DFT results

Within DFT-r2SCAN, hexagonal TlHF2 (P6_3/mmc, no. 194) is found to have a hole mass (harmonic mean over directions) of 2.888 m_e, a shear modulus (Hill average) of 1.56 GPa, a Young's modulus (Hill average) of 4.57 GPa, an elastic constant C11 of 27.81 GPa and an elastic constant C12 of 21.99 GPa. Within DFT-PBEsol, YLuH2O2S2 (Pm) (+2.4% biaxial strain in the (001) plane, other dimensions held) is found to have a hole mass (harmonic mean over directions) of 1.013 m_e, a median energy of the optical transitions of 6.337 eV, an energy relative to the unstrained cell of 8.699 meV/atom and a mean in-plane stress, positive in tension of 4.046 GPa. monoclinic GaAsAl4N2P4 (Cm, no. 8) was studied in DFT-PBEsol, where its hole mass (harmonic mean over directions) equals 0.889 m_e, its shear modulus (Hill average) equals 43.56 GPa, its Young's modulus (Hill average) equals 112.5 GPa, its Poisson's ratio (Hill average) equals 0.291 and its longitudinal speed of sound in a polycrystal equals 6.735 km/s. Within DFT-r2SCAN, orthorhombic CTe2 (Pbcn, no. 60) is found to have a hole mass (harmonic mean over directions) of 0.490 m_e.